Task: estimate the r²SCAN result for a Ga atom (bonded to 5 O; 2.93 Å from the defect) at an O vacancy holding one H (charge +1; as H on metal; the missing O was bonded to 3 Ga and 1 Zn; nearest metals Ga at 1.8 Å, Ga at 2.2 Å, Ga at 2.3 Å, Zn at 2.3 Å and Ga at 2.9 Å) in amorphous In-Ga-Zn oxide (In:Ga:Zn = 1:3:2) (remark: not checked against measurements; a learned potential made the glass; without the cell's charged background, about 0.2 eV higher per unit of positive charge; with the core hole its sign may differ).
Answer: initial-state Ga 1s core-level binding energy shift relative to the Ga average in the defect-free film 0.24 eV and Ga 1s binding energy shift in the initial-state approximation, relative to the same atom without the defect 0.14 eV

Task: estimate the r²SCAN+rVV10 result for Rh_Mo in free-standing monolayer 2H-MoS2.
Answer: stable charge state at midgap Fermi level 0.00 e

Q: What does HSE06-D3(BJ)//r²SCAN+rVV10 give for the etch step (*Si)2(*SiBr)SiBr + H(g) → Si-H-Si, with the radical bridging the two atoms whose bond has parted (H• breaking the Si-Si back bond) on Si(100)-(2×1) slab fully Br-capped at the dimers, one Br per dimer atom (1.18 nm² cell) (remark: this method missed its lab check on barriers; semilocal DFT tends to lower or remove radicals' barriers; the saddle covers only a later part of the step)?
A: The Ea from the initial state of the path is 0.18 eV and the ΔETS (relative to the separated reactants) is -0.38 eV.

Task: estimate the r²SCAN result for a Zn atom (bonded to 4 O; 2.58 Å from the defect) at interstitial H (charge -1; as a hydroxyl; nearest metals Zn at 2.3 Å, Zn at 2.4 Å, Ga at 2.5 Å, Zn at 2.5 Å and Zn at 2.6 Å) in amorphous Ga-Zn oxide (Ga:Zn = 1:5) (remark: not checked against measurements; a learned potential made the glass; it may ionize in a larger cell; metals trap two of the electrons, and in HSE06 such forms are almost never as stable as charge +1; includes a lasting rearrangement of the glass; without the cell's charged background, about 0.2 eV higher per unit of positive charge; with the core hole its sign may differ).
Answer: initial-state Zn 1s core-level binding energy shift relative to the Zn average in the defect-free film 0.41 eV and Zn 1s binding energy shift in the initial-state approximation, relative to the same atom without the defect 0.09 eV

Q: What does HSE06 give for H_i close to the Si(111)–Si3N4 boundary (3.3 Å into the amorphous Si3N4 from interface 1, bonded to 1 N at charge +1, bonded to 1 Si at charge -1) (remark: one site in one model)?
A: The total spin magnetization in charge state -1 is 0.00 μ_B, the d_min of the H atom (bond to Si, q = -1) is 1.471 Å and the intrinsic atomic orbital (IAO) partial charge of H in charge state -1 is -0.21 e.

Q: What does r²SCAN+rVV10 give for W(NtBu)2(NMe2)2 adsorbed on Si0.5Ge0.5(100)-(2×1), with one Cl on each dimer atom (coverage 0.41 per nm², intact) (remark: not checked against measurements; the gap nearly closes, so it's sensitive to the cell and method; one random arrangement of the alloy)?
A: The electronic adsorption energy ΔE_ads, exothermic negative is -0.61 eV.

Task: estimate the B3LYP-D4/C-PCM result for the third transition state in the aqueous cleavage of the Si-O bond of SiF3-OSi(OSiH3)3 (a cluster model of SiO2) by acid hydrolysis with H3O⁺ (3 further explicit waters, etchant at 1 mol/L, associative path; at this point: H transfer).
Answer: Si(central)–O(leaving) bond length 1.838 Å and imaginary frequency magnitude 192 cm⁻¹

Task: estimate the HSE06 on r²SCAN+rVV10 geometries result for polar orthorhombic (Pca21) ZrO2 with 12.5% Ge on the cation sites, the dopants clustered on neighbouring sites (stress-free, Zr28Ge4O64 cell, uniform polarization reversal through the tetragonal structure).
Answer: calculated bandgap (at the transition state) 5.26 eV

Task: estimate the HSE06 ΔSCF on r²SCAN+rVV10 geometries result for a Br atom (bonded to In; one of 3 alike) of gaseous indium tribromide (InBr3) (isolated molecule) (remark: its lab check passed, but lacked some of these elements).
Answer: Br 3d5/2 binding energy (referenced to the vacuum level, calibrated to one measured line) 76.07 eV and Br 3d5/2 core-level shift with respect to H-bound Br in gaseous HBr -1.29 eV

Task: estimate the GGA-PBEsol result for B-La co-doped wurtzite AlN with 12.5% B and 12.5% La on the cation sites (stress-free, one quasi-random Al36B6La6N48 cell) (remark: the same calculation in r2SCAN+rVV10 missed its lab check).
Answer: thickness-extensional coupling factor squared, k_t² 7.9 %

Task: estimate the transition-state theory on ωB97M-V//PBE0-D3(BJ) result for the gas-phase reaction GeH3(OiPr) → GeH4 + Me2CO (remark: not checked against measurements).
Answer: log10 of the HPL rate constant k∞ in s⁻¹ at 200 °C -15.8, log10 of the HPL rate constant k∞ in s⁻¹ at 300 °C -10.8 and log10 of the HPL rate constant k∞ in s⁻¹ at 400 °C -7.3

Task: estimate the ωB97M-V//ωB97X-D3(BJ) result for the gas-phase ion-pair formation e⁻ + Hf(EtCp)(NMe2) → Hf(EtCp)⁺ + NMe2⁻ + e⁻ (remark: not checked against measurements; spin-contaminated; a ground state's spin is unsure).
Answer: thermodynamic threshold energy at 0 K 9.23 eV

Q: What does ωB97M-V//ωB97X-D3(BJ) give for the gas-phase dissociation Ir(acac)(CO)⁻ → Ir(acac)⁻ + CO (acac: acetylacetonato) (remark: not checked against measurements; far from the other functionals; a ground state's spin is unsure)?
A: The dissociation energy at 0 K is 3.74 eV.

Task: estimate the rev-vdW-DF2 result for Al[CH3CH(CH2)CH3]2 adsorbate on IrAl(110) with mixed Al/Ir termination.
Answer: q_Bader(ads) 0.66 e, adsorption-induced work function change at a coverage of one adsorbate per 1.02 nm² -0.75 eV and top harmonic vibrational frequency of the adsorbed species 2985 cm⁻¹

Task: estimate the harmonic transition-state theory on r²SCAN+rVV10//rev-vdW-DF2 result for the reaction CH2NH2(a) → CH2NH(a) + H(a) on RhSi(011) in the MnP structure with Si termination (axes b < a < c) (remark: the same calculation in rev-vdW-DF2 missed its lab check on barriers).
Answer: log10 of the rate constant of the forward reaction in s⁻¹ at 200 °C 3.7, log10 of the rate constant of the forward reaction in s⁻¹ at 300 °C 5.3, log10 of the rate constant of the forward reaction in s⁻¹ at 400 °C 6.4 and 300 °C reverse rate constant per site at unit coverages, log10(k/s⁻¹) 6.1

Q: What does RPBE give for the Σ3 (44-5)/(-2-27)[1-10] asymmetric tilt grain boundary in bcc Mo (remark: the same calculation in r2SCAN missed its lab check)?
A: The interfacial energy of the grain boundary is 0.832 J m-2.

Task: estimate the optB88-vdW//r²SCAN+rVV10 result for the reaction [C2H6N]* + HfCp2Cl2 → Cl* + [C2H6N]Hf(C5H5)2Cl (HfCp2Cl2 = dichlorobis(cyclopentadienyl)hafnium) at a full inhibitor layer of bis(dimethylamino)dimethylsilane (bound by SiMe2(NMe2)2 → SiC4H12N* + C2H6N*; 1.3 per nm²) on bare tungsten(110) (1.48 nm² cell) (remark: not checked against measurements).
Answer: reaction energy from the separated reactants to the adsorbed products -0.23 eV and reaction energy between isolated reactants and isolated products 0.84 eV

Task: estimate the r²SCAN + Kubo-Greenwood on PBEsol geometries result for randomly distributed Si_Ta substitutional defects in TaC (Fm-3m) (5.8 per 100 lattice sites, or 12% of the Ta sites, atoms at rest, averaged over directions) (remark: not checked against measurements).
Answer: ρ0 53.7 micro-ohm cm and ρ_res/c (c = defect concentration) 9.3 μΩ cm per % of sites

Task: estimate the rev-vdW-DF2 result for the TiI4/TiN(100) adsorption system with a bare substrate (coverage 0.86 per nm², intact) (remark: the program warned about an electronic state).
Answer: d_min(Ti_ads-N_surf) 1.97 Å

Task: estimate the r²SCAN ΔSCF on r²SCAN+rVV10 geometries result for a C atom (in C2H6AlO; bonded to 3 H and C) of the adsorbed product of the step O-AlEt2* + H2O → O-AlEt(OH)* + C2H6 (earlier: AlEt3 monomer binds at O-H and loses Et as C2H6) on hydroxylated α-Al2O3(0001), with 15.3 bridging OH per nm² (coverage 0.73 per nm²) (remark: its lab check passed, but had no case like this; the product may have lower forms).
Answer: carbon 1s ionisation energy referred to the adsorbate-free surface's vacuum level after calibration against a single measured line 288.93 eV

Task: estimate the r²SCAN result for an O atom (bonded to 3 Ga at 1.88 to 1.99 Å) in Ga2O3 (amorphous) (defect-free, quenched sample 1) (remark: such values missed their lab check; a learned potential made the glass).
Answer: ¹⁷O quadrupole coupling constant (C_Q) -3.24 MHz and quadrupole asymmetry parameter η 0.85

Q: What does LAK on r²SCAN geometries give for an In atom (bonded to 5 O; to 6 O without the defect; 3.03 Å from the defect) at interstitial H (charge -1; as H on metal; nearest metals In at 1.9 Å, In at 2.0 Å, In at 2.9 Å, In at 3.0 Å and In at 3.2 Å) in In2O3 (amorphous) (remark: such values missed their lab check, which had only other elements; a learned potential made the glass; usually not the lowest form at this charge; the sign means little, as η is near 1)?
A: The ¹¹⁵In NQCC (C_Q) is -101 MHz.

Q: What does HSE06 give for carbon incorporated on the oxygen sublattice complexed with carbon incorporated on the oxygen sublattice in baddeleyite-type HfO2 (charge -1, spin 1/2, on the O site with 4 Hf at a mean 2.20 Å and the O site with 3 Hf at a mean 2.08 Å, about C1 symmetry, nucleus: Hf with 5 O at 2.03 to 2.21 Å and 2 C at 2.14 to 2.17 Å, 2.14 Å from the atom with the most spin)?
A: The ∫(ρ↑ − ρ↓) dV over the atom's Voronoi cell is 0.010 electrons and the integrated d spin density inside the atomic PAW sphere is 0.007 electrons.

Task: estimate the r²SCAN-D4/SMD//B3LYP-D4 result for the aqueous reaction HF + GeHF(GeH3)2 → GeF2(GeH3)2 + H2 (undissociated molecules at 1 mol/L in pure water, no explicit solvent) (remark: checked against only a few measurements; the continuum hydrates HF too weakly).
Answer: Gibbs free energy change for the reaction at 25 °C -53.8 kJ mol⁻¹